## Ag2MgGeS4 in #82
r2SCAN results
κ_L along a at 300 K (BTE, r2SCAN): 0.71 W/m·K
r2SCAN lattice thermal conductivity κ_L in the b direction at 300 K from the phonon Boltzmann equation: 0.71 W/m·K
c-axis lattice thermal conductivity at 300 K from the Boltzmann transport equation with r2SCAN: 0.61 W/m·K
phonon mean free path at 50% cumulative lattice thermal conductivity at 300 K (BTE, r2SCAN): 6.8 nm
isotopically pure average lattice thermal conductivity at 300 K (r2SCAN, BTE): 0.68 W/m·K
four-phonon contribution to the total scattering rate of heat-carrying phonons at 300 K (BTE, r2SCAN): 31.9 %

## KNa2Sb in Fm-3m
r2SCAN+rVV10 results
κ_L along a at 300 K (BTE, r2SCAN): 1.49 W/m·K
r2SCAN lattice thermal conductivity κ_L in the b direction at 300 K from the phonon Boltzmann equation: 1.49 W/m·K
c-axis lattice thermal conductivity at 300 K from the Boltzmann transport equation with r2SCAN: 1.49 W/m·K
phonon mean free path at 50% cumulative lattice thermal conductivity at 300 K (BTE, r2SCAN): 7.0 nm
isotopically pure average lattice thermal conductivity at 300 K (r2SCAN, BTE): 1.50 W/m·K
four-phonon contribution to the total scattering rate of heat-carrying phonons at 300 K (BTE, r2SCAN): 15.1 %

## α-Al2O3 in #167
r2SCAN results
κ_L along a at 300 K (BTE, r2SCAN): 34.67 W/m·K
r2SCAN lattice thermal conductivity κ_L in the b direction at 300 K from the phonon Boltzmann equation: 34.67 W/m·K
c-axis lattice thermal conductivity at 300 K from the Boltzmann transport equation with r2SCAN: 38.19 W/m·K
phonon mean free path at 50% cumulative lattice thermal conductivity at 300 K (BTE, r2SCAN): 49.4 nm
isotopically pure average lattice thermal conductivity at 300 K (r2SCAN, BTE): 35.90 W/m·K
four-phonon contribution to the total scattering rate of heat-carrying phonons at 300 K (BTE, r2SCAN): 3.2 %
experiment: thermal conductivity 0.3 W/(cm K), or 30 W/(m K) (corundum, in the basal plane, 298 K), thermal conductivity 36.8 W/(m K) (sapphire, single crystal, along c, 298 K, laser flash)

## Lu2WO6 in #13
r2SCAN results
κ_L along a at 300 K (BTE, r2SCAN): 4.88 W/m·K
r2SCAN lattice thermal conductivity κ_L in the b direction at 300 K from the phonon Boltzmann equation: 5.72 W/m·K
c-axis lattice thermal conductivity at 300 K from the Boltzmann transport equation with r2SCAN: 4.91 W/m·K
phonon mean free path at 50% cumulative lattice thermal conductivity at 300 K (BTE, r2SCAN): 51.2 nm
isotopically pure average lattice thermal conductivity at 300 K (r2SCAN, BTE): 5.10 W/m·K
four-phonon contribution to the total scattering rate of heat-carrying phonons at 300 K (BTE, r2SCAN): 4.0 %

## Mg2ZrO4 in P4122
r2SCAN results
κ_L along a at 300 K (BTE, r2SCAN): 10.52 W/m·K
r2SCAN lattice thermal conductivity κ_L in the b direction at 300 K from the phonon Boltzmann equation: 10.52 W/m·K
c-axis lattice thermal conductivity at 300 K from the Boltzmann transport equation with r2SCAN: 11.51 W/m·K
phonon mean free path at 50% cumulative lattice thermal conductivity at 300 K (BTE, r2SCAN): 142.0 nm
isotopically pure average lattice thermal conductivity at 300 K (r2SCAN, BTE): 10.98 W/m·K
four-phonon contribution to the total scattering rate of heat-carrying phonons at 300 K (BTE, r2SCAN): 2.7 %

## Mg2SnGeAs4 in #82
r2SCAN+rVV10 results
κ_L along a at 300 K (BTE, r2SCAN): 12.32 W/m·K
r2SCAN lattice thermal conductivity κ_L in the b direction at 300 K from the phonon Boltzmann equation: 12.32 W/m·K
c-axis lattice thermal conductivity at 300 K from the Boltzmann transport equation with r2SCAN: 13.20 W/m·K
phonon mean free path at 50% cumulative lattice thermal conductivity at 300 K (BTE, r2SCAN): 207.0 nm
isotopically pure average lattice thermal conductivity at 300 K (r2SCAN, BTE): 12.89 W/m·K
four-phonon contribution to the total scattering rate of heat-carrying phonons at 300 K (BTE, r2SCAN): 9.8 %

## BaTi4O9 in #59
r2SCAN results
κ_L along a at 300 K (BTE, r2SCAN): 3.53 W/m·K
r2SCAN lattice thermal conductivity κ_L in the b direction at 300 K from the phonon Boltzmann equation: 1.62 W/m·K
c-axis lattice thermal conductivity at 300 K from the Boltzmann transport equation with r2SCAN: 1.93 W/m·K
phonon mean free path at 50% cumulative lattice thermal conductivity at 300 K (BTE, r2SCAN): 2.2 nm
isotopically pure average lattice thermal conductivity at 300 K (r2SCAN, BTE): 2.37 W/m·K
four-phonon contribution to the total scattering rate of heat-carrying phonons at 300 K (BTE, r2SCAN): 11.1 %
experiment: thermal conductivity 0.02 W/(cm K), or 2 W/(m K) (ceramic, 298 K)

## Cu2TiO3 in Cmc21
r2SCAN results
κ_L along a at 300 K (BTE, r2SCAN): 2.26 W/m·K
r2SCAN lattice thermal conductivity κ_L in the b direction at 300 K from the phonon Boltzmann equation: 2.25 W/m·K
c-axis lattice thermal conductivity at 300 K from the Boltzmann transport equation with r2SCAN: 1.53 W/m·K
phonon mean free path at 50% cumulative lattice thermal conductivity at 300 K (BTE, r2SCAN): 3.6 nm
isotopically pure average lattice thermal conductivity at 300 K (r2SCAN, BTE): 2.02 W/m·K
four-phonon contribution to the total scattering rate of heat-carrying phonons at 300 K (BTE, r2SCAN): 28.1 %